First-principles data

[HSE06 on r²SCAN geometries] a-InGaZnO4 model prepared by cooling at 270 K/ps, O atom (bonded to 3 In and 1 Zn; 2.80 Å from the defect) at interstitial H (charge -1; as H on metal; nearest metals In at 1.8 Å, Zn at 2.0 Å, Zn at 2.5 Å, Ga at 3.2 Å and Zn at 3.2 Å) (remark: such values missed their lab check; a learned potential made the glass; usually not the lowest form at this charge; includes a lasting rearrangement of the glass): quadrupole coupling C_Q of ¹⁷O = -1.91 MHz